{"formula": "Pd interface diffusion at the Cu(111) ∥ TaN(0001) CSL interface (WC-type TaN, N termination)", "case": "lattices matched 4:3 by surface cells, in-plane rotation 30°, TaN lattice strained to fit by -0.6% and -0.6%", "xc": "DFT (r2SCAN)", "remark": "this method missed its lab check; an idealized interface", "migration energy of the Pd–vacancy pair on Cu sites along [-101] [eV]": 1.15, "migration energy of the Pd–vacancy pair on Cu sites along [1-21] [eV]": 1.15}